Computed values

HfPt₂S₆ (space group R3̄, #148), point defect Bi_Hf, 1 out of 4 / HLE17 (remark: doubtful) / net spin moment of the cell: 0.981 μB
RbCN₅O₂ (space group P1, #1), point defect Si_N (site 4 of 5), 1 out of 20 / DFT (LDA) / net spin moment of the cell: 1 μB / largest spin moment on one atom: 0.570 μB
CdI2-type hafnium disulfide, point defect Mn_Hf, 1 out of 9 / rVV10 / net spin moment of the cell: 3 μB / largest spin moment on one atom: 2.879 μB
orthorhombic antimony trisulfide, vanadium on the Sb site (3-fold site), 1 out of 16 / DFT-r2SCAN / net spin moment of the cell: 2 μB / largest spin moment on one atom: 1.865 μB
manganese(II) oxide (space group R3̄m, #166), point defect V_O⁰, biaxially strained by -3.6% in the (0001) plane, cell of 28 atoms / DFT-r2SCAN / net spin moment of the cell: 0.000 μB / largest spin moment on one atom: 4.430 μB
CsLaCdTe₃ (space group Cmcm, #63), point defect La_Cd⁰, 36-atom supercell / optB88-vdW / net spin moment of the cell: 1 μB / largest spin moment on one atom: 0.323 μB
tetragonal SRO (space group I4/mcm, #140), point defect Cd_Ru, 1 out of 8 / sX-LDA / net spin moment of the cell: 20 μB / largest spin moment on one atom: 2.761 μB
cesium strontium fluoride (space group Pm3̄m, #221), point defect O_F, 1 out of 21 / DFT-r2SCAN / net spin moment of the cell: 1 μB / largest spin moment on one atom: 0.925 μB